First-principles data

As measured, K2CO3 (P21/c) has a density of 2.43 g/cm³ (298 K). We ran r2SCAN meta-GGA on potassium carbonate [Fmm2, orthorhombic] and found that its density is 2.04 g/cc, its E_compound − E_competing phases is 49 meV per atom and its atomisation energy per atom is 4.84 eV atom⁻¹.

We ran DFT (PBE) on BeB₂O₄ [Pc, monoclinic] and found that its density is 3.11 g/cc and its atomisation energy per atom is 6.56 eV atom⁻¹.

We ran r2SCAN+D4 on C2H2N2Se [Cmcm] and found that its density is 2.38 g/cc and its E_compound − E_competing phases is 368 meV per atom.

When Cs3Fe2W9O30 [P1] is calculated with r2SCAN+U, the density is 6.70 g/cc and the E_compound − E_competing phases is 43 meV per atom.

We ran r2SCAN meta-GGA on UFeSi₂ [Cmcm, orthorhombic] and found that its density is 8.95 g/cc, its E_compound − E_competing phases is 62 meV per atom, its atomisation energy per atom is 5.24 eV atom⁻¹ and its D(EF) is 0.79 per eV per atom.

We ran r2SCAN+rVV10 on LaAcCl₆ [P2₁/m, monoclinic] and found that its density is 4.37 g/cc, its E_compound − E_competing phases is 4 meV per atom and its atomisation energy per atom is 4.90 eV atom⁻¹.

We ran DFT (PBE) on Li5Ga [P-3m1] and found that its density is 1.71 g/cc, its atomisation energy per atom is 1.93 eV atom⁻¹ and its D(EF) is 0.43 per eV per atom.

When U₃PN₄ [R3̄m, rhombohedral] is calculated with r2SCAN meta-GGA, the density is 11.09 g/cc, the atomisation energy per atom is 6.47 eV atom⁻¹ and the D(EF) is 0.50 per eV per atom.

When ZrSnS₄ [P3̄m1, trigonal] is calculated with r2SCAN+rVV10, the density is 4.09 g/cc and the atomisation energy per atom is 4.78 eV atom⁻¹.

We ran r2SCAN meta-GGA on LiNdPb₆ [P4/mmm, tetragonal] and found that its density is 10.08 g/cc, its E_compound − E_competing phases is 1 meV per atom and its D(EF) is 0.24 per eV per atom.

When ordered WTe₀.₅Se₀.₅S [Pmn2₁, orthorhombic] is calculated with vdW-DF3-opt2, the density is 8.75 g/cc.

We ran r2SCAN meta-GGA on LuCuS₂ [P2₁/c, monoclinic] and found that its density is 7.06 g/cc and its atomisation energy per atom is 5.05 eV atom⁻¹.